Computed values

- Al8In2P5Sb5 [Cm, no. 8]: PET-OMAD-S (machine-learned potential) Debye temperature from elastic wave velocities 308.1 K
- AlGa2N3 [P3m1, no. 156]: PBE Debye temperature from elastic wave velocities 677.1 K